Computed values

r²SCAN+rVV10 run on Pt2Te3S [C2/m] finished: bulk modulus = 29 GPa
r2SCAN run on Ca2Pd5Ga4 [No. 69] finished: hyperbolic bandwidth = 0.00 eV, interband ε2 averaged over 800–2500 nm = 42
r2SCAN run on NdPaN2Se [No. 107] finished: electron effective mass for density of states calculations = 2.0 mₑ, CB effective density of states at 300 K = 7e+19 cm^-3, splitting between the lowest and second-lowest conduction bands = 0.14 eV, valence-band hole effective mass = 0.81 mₑ, m*_DOS,h = 2.4 mₑ, 300 K effective density of valence-band states NV = 9.3e+19 cm^-3
r2SCAN run on Mg3Rh4Bi [No. 166] finished: ρλ along the worst axis = 22.5 ×10⁻¹⁶ Ω m²
r²SCAN+rVV10 run on MgCr2Te4 [No. 227] finished: modulus of rigidity = 22.0 GPa, Young's modulus (Y) = 58.1 GPa, Poisson's ratio = 0.32, D_calc = 5.48 g cm⁻³, bulk modulus = 54.7 GPa, universal elastic anisotropy index = 0.58
r2SCAN run on Rb3AsO3 [No. 198] finished: number of 4p electrons per rubidium atom in filled states = 6.0, occupied Rb 4p band centre relative to the VBM = -10.53 eV, number of 4s electrons per arsenic atom in filled states = 1.1, occupied As 4s band centre relative to the VBM = -7.08 eV, number of 4p electrons per arsenic atom in filled states = 1.9, occupied As 4p band centre relative to the VBM = -3.35 eV
r²SCAN+rVV10 shifted to the HSE06 gap run on K5AgBr6 [No. 12] finished: photon energy hν at the 1 per micron onset of direct absorption = 5.22 eV, theoretical absorption threshold measured from the band-gap energy = 0.82 eV, photon energy hν at the 10 per micron onset of direct absorption = 5.88 eV, α_dir(589 nm) = 0.00 per μm, theoretical maximum power conversion efficiency of a 0.5 μm thick solar cell from direct absorption = 0.0 %
r2SCAN run on Ti6Ge2Sb [P-62m] finished: Im ε_inter at ħω = 0.5 eV = 52, Im ε_inter at ħω = 0.75 eV = 42, Im ε_inter at ħω = 1 eV = 42, Im ε_inter at ħω = 1.25 eV = 36, Im ε_inter at ħω = 1.5 eV = 30, Im ε_inter at ħω = 2 eV = 14
r2SCAN run on Sc5HfAl3 [No. 193] finished: magnetic moment = 0.10 μ_B/atom
r2SCAN run on AgScP2O7 [No. 5] finished: VB1–VB2 splitting = 0.86 eV
r2SCAN run on Mg3Pd [No. 185] finished: unscreened Drude plasma frequency ħω_p = 5.43 eV, lowest unscreened intraband plasma energy over electric-field directions = 5.34 eV, plasmonic FOM (−Re ε/Im ε) at 633 nm = 1.2, total solar absorptance of an opaque surface = 21 %, VLT (10 nm film) = 34 %, interband ε2 averaged over 800–2500 nm = 33
r2SCAN run on NiRhCu14 [No. 38] finished: distance between nearest copper atoms = 2.51 Å, shortest Ni–Cu bond length = 2.51 Å, shortest Rh–Cu bond length = 2.53 Å
HSE06 run on Na2Rh2SnO6 [C2/m] finished: theoretical VBM–CBM gap = 3.68 eV
r2SCAN run on Au2AlSn2 [No. 36] finished: Fermi-level DOS including spin-orbit effects = 0.27 per eV per atom
r2SCAN run on Mg3Au2Ga2 [No. 65] finished: mean Bader atomic volume of magnesium = 6.2 Å3, mean Bader atomic volume of gold = 31.1 Å3, mean Bader atomic volume of gallium = 22.2 Å3
r²SCAN+rVV10 run on C16H12N2NiO5 [No. 2] finished: Vzz(Ni) = 4.91 ×10²¹ V/m², EFG asymmetry parameter η at the Ni site = 0.47, modulus of the nickel nuclear quadrupole coupling e²Qq/h = 19.2 MHz, highest-frequency Ni NQR line = 9.96 MHz
r²SCAN+rVV10 run on Y6AlTe3Se2 [C2/m] finished: theoretical band-gap energy (incl. SOC) = 0.00 eV
r2SCAN run on Ca4Pd3Pt [No. 123] finished: plasma energy = 3.69 eV, rms electron group velocity at EF = 6.04 ×10⁵ m/s, ρ·λ = 23.8 ×10⁻¹⁶ Ω m², smallest intraband plasma frequency = 3.67 eV, maximum plasma energy ħω_p = 3.72 eV, best-axis ρλ = 22.7 ×10⁻¹⁶ Ω m²
r2SCAN run on HfRhGa5 [P4/mmm] finished: Fermi-level DOS including spin-orbit effects = 0.30 per eV per atom
r2SCAN run on FeSiP6 [No. 12] finished: elastic constant C11 = 287 GPa, elastic constant C12 = 53.0 GPa, elastic constant C13 = 62.5 GPa, elastic constant C22 = 290 GPa, elastic constant C23 = 54.1 GPa, elastic constant C33 = 272 GPa
r2SCAN run on GaRhF6 [R-3] finished: elastic constant C15 = -10.3 GPa
r2SCAN run on Ba3ScNb2O9 [No. 164] finished: volume-normalised absorption cross-section of a small spherical particle in water over 400–700 nm = 1.1 μm²/μm³, volume-normalised absorption cross-section of a small spherical particle in water over 700–1350 nm = 17 μm²/μm³
r2SCAN run on SrCu6Sb2 [No. 123], 121Sb Mössbauer spectrum finished: Sb Mössbauer isomer shift with respect to InSb = 0.58 mm/s, Mössbauer quadrupole coupling of antimony = -6.98 mm/s, Vzz(Sb) = 15.9 ×10²¹ V/m², EFG asymmetry parameter η at the Sb site = 0.00
r2SCAN run on Y12Cu5Sn [No. 71] finished: total spin moment (SOC included) = 0.71 μB per formula unit